Computed values

rhombohedral intermetallic Pd3Pt2Ni3 in R3m
functional: PET-OMat-S (machine-learned potential)
energy of formation: -0.01 eV per atom